We ran DFT-LDA on antipolar orthorhombic (Pbca) Hf0.5Zr0.5O2 with Al on 6.25% of the cation sites and compensating vacancies on 1.56% of the O sites (stress-free, one quasi-random Hf15Zr15Al2O63 cell) (remark: not checked against measurements) and found that its energy relative to the polar Pca21 phase is -1.6 meV per formula unit.

We ran DFT (PBEsol) on (In, Nb):Hf0.5Zr0.5O2, antipolar orthorhombic Pbca, In/(all cations) = 12.5%, Nb/(all cations) = 12.5% (cell and ions relaxed to zero stress, single Hf12Zr12In4Nb4O64 SQS cell) (remark: not checked against measurements) and found that its energy relative to the polar Pca21 phase is -11.3 meV per formula unit.

When Si-doped monoclinic HfO2 (P21/c) with 3.12% of cation sites substituted (cell and ions relaxed to zero stress, single Hf31SiO64 SQS cell) is calculated with r2SCAN+rVV10 (remark: not checked against measurements), the energy relative to the polar Pca21 phase is -42.3 meV per formula unit.

We ran DFT (PBEsol) on Ti-doped orthorhombic Pbcn HfO2 with 25% of cation sites doped (cell and ions relaxed to zero stress, single Hf24Ti8O64 SQS cell) (remark: not checked against measurements) and found that its energy relative to the polar Pca21 phase is -10.7 meV per formula unit.

We ran HSE06 on r2SCAN+rVV10 geometries on monoclinic (P21/c) HfO2 with Mo on 6.25% of the cation sites and compensating vacancies on 3.12% of the cation sites (stress-free, one quasi-random Hf29Mo2O64 cell) (remark: not checked against measurements) and found that its energy relative to the polar Pca21 phase is -71.1 meV per formula unit.

We ran r2SCAN meta-GGA on Hf0.5Zr0.5O2 in the monoclinic P21/c phase, Nb substituting on 12.5% of cation sites and N on 6.25% of anion sites (cell and ions relaxed to zero stress, single Hf14Zr14Nb4O60N4 SQS cell) (remark: not checked against measurements) and found that its energy relative to the polar Pca21 phase is -66.4 meV per formula unit.

When antipolar orthorhombic Pbca HfO2 with an indium cation fraction of 6.25% and a compensating oxygen-vacancy concentration of 1.56% of O sites (cell and ions relaxed to zero stress, single Hf30In2O63 SQS cell) is calculated with DFT-LDA (remark: not checked against measurements), the energy relative to the polar Pca21 phase is -12.6 meV per formula unit.

We ran r2SCAN meta-GGA on B-substituted m-phase HfO2 (P21/c) with a B cation fraction of 6.25% and a compensating O-vacancy fraction of 1.56% (cell and ions relaxed to zero stress, single Hf30B2O63 SQS cell) (remark: not checked against measurements) and found that its energy relative to the polar Pca21 phase is -60.0 meV per formula unit.